Simulation summary

crystal, space group, system, theory, V/N [A^3/atom]
InSnSb, P63mc, -, HSE06, 29.8
Zr3N2, R-3c, -, r²SCAN+D3(BJ), 14.3
ordered Si0.5Ge0.5, Pmma, at a pressure of 2 GPa, r²SCAN, 20.9
Rb2PdF5, P4/mmm, -2.4% biaxial strain in the (100) plane, r²SCAN, 18.6